DFT results

Formula  System  Method  Remark  Transition-state Bader charge of the reacting Al atom [e]  Transition-state Bader charge of the reacting O atom [e]  Transition-state Bader charge of the reacting Hf atom [e]  Transition-state Bader charge of the reacting Cl atom [e]
amorphous Al$_{2}$O$_{3}$ with 7.2 OH/nm²  reaction HfCp2Cl2 → Hf(C5H5)2Cl* + Cl* (HfCp2Cl2 = dichlorobis(cyclopentadienyl)hafnium), 1.11 nm² supercell  r2SCAN+rVV10  one patch of a glass that a learned potential made; the slab has a lower form  2.58  -1.41  2.32  -0.75